r2SCAN + transition-state theory with r2SCAN vibrations predicts that v_{W} in tungsten silicide [I4/mmm] (remark: this method missed its lab check on diffusion in compounds; uses lower magnetic states in which it wasn't relaxed) has a log10 of the defect diffusivity in the basal plane in cm²/s at 300 °C of -54.9. r2SCAN + transition-state theory with r2SCAN vibrations gives the Nb surface vacancy on Nb/Si-terminated C40-NbSi2(11-20) (non-reconstructed surface, lowest-γ termination) (remark: this method missed its lab check on pure metals' adatoms; a lower path may exist; may not be converged with the cell's size; this ideal face wouldn't be stable in equilibrium) a base-10 logarithm of the defect diffusion coefficient (cm²/s) parallel to [001] at 300 °C of -32.8, a log10(δD_s / cm³ s⁻¹) at 100 °C along [001], stoichiometric crystal of -61.0, a log10(δD_s / cm³ s⁻¹) at 300 °C along [001], stoichiometric crystal of -42.6 and a log10(δD_s / cm³ s⁻¹) at 400 °C along [001], stoichiometric crystal of -37.5.